r²SCAN predicts that the V-Co compound V₂Co in I4/mcm (using the Ta₂Co cell parameters) has a lowest optical phonon at the zone centre (negative if imaginary) of 41.73 cm⁻¹. r²SCAN gives the Ni-Ga compound Ni₈Ga in I4/mmm a volume of 10.8 Å³ per atom. HISS gives HgNa₂SiSe₄ in I4̄2m a volume of 27.9 Å³ per atom. optPBE-vdW predicts that cobalt molybdenum nitride (CoMoN₂) in P6₃/mmc has a lowest optical phonon at the zone centre (negative if imaginary) of 64.67 cm⁻¹. rVV10 predicts that GeSbSe₃ in R3̄ has a shear modulus (Hill average) of 15.72 GPa, a Young's modulus (Hill average) of 40.47 GPa, an elastic constant C11 of 73.25 GPa, an elastic constant C12 of 26.29 GPa, an elastic constant C13 of 17.69 GPa and an elastic constant C33 of 36.05 GPa. PET-MAD-S 1.6 (machine-learned potential) gives indium gallium aluminum phosphide (In₂GaAlP₄) in P3m1 (under 2 GPa) a lowest optical phonon at the zone centre (negative if imaginary) of 47.19 cm⁻¹. r2SCAN+D3(BJ) predicts that SnCd₄GeO₈ in C2/m has a volume of 13.2 Å³ per atom. AM05 gives scandium gold sulfide (ScAuS₂) in P3m1 a volume of 20.0 Å³ per atom. GGA-PBEsol predicts that Zn₄Hg₄Se₇S in P1 has a volume of 24.9 Å³ per atom. r²SCAN predicts that AgScSe2 in I-42d has a formation energy of -1.15 eV per atom. LDA gives iron cobalt germanide (Fe₃Co₄Ge₂) in P3̄m1 a net magnetic moment of 1.32 μB per atom. GGA-PBEsol predicts that GeC in P6̄m2 ((0001) plane strained biaxially by -3%) has a lowest optical phonon at the zone centre (negative if imaginary) of 97.04 cm⁻¹.